When the elementary step Mo(NH$_{2}$)F$_{4}$* + H* → Mo(NH$_{2}$)F$_{3}$* + HF* on β-Mo$_{2}$N(001) with mixed Mo/N termination is calculated with rev-vdW-DF2 (remark: the barrier may be too low, as DFT didn't follow the whole path), the Mo-F distance in the transition state (breaking bond) is 3.44 Å, the F-H distance in the transition state (forming bond) is 1.12 Å, the magnitude of the transition state's imaginary frequency (rigid slab) is 338 cm-1, the net Bader charge on the adsorbate in the transition state is -1.33 e and the zero-point correction to the forward barrier is -0.06 eV.